We ran PBE+D2 on the (100) surface of CaMnSi (P4/nmm) (9.8 Å film) and found that its magnetic moment per atom is 0.76 Bohr magnetons per atom.
When hafnium tungsten cobalt silicide (HfWCo2Si2) (Pmc21) is calculated with GGA-PBE, the ΔEf is -0.63 eV/atom.
When Cd3Mg3S5Se (P3m1) is calculated with HSE06@PBE, the computed width of the largest electronic gap close to EF is 2.535 eV and the computed energy separation between the highest filled and lowest empty states is 2.535 eV.
We ran GGA-PBE on the (100) surface plane of yttrium aluminum germanide (YAlGe) (Cmcm) (slab thickness = 6.1 Å) and found that its DOS within ~0.2 eV of EF is 0.480 states/eV per atom.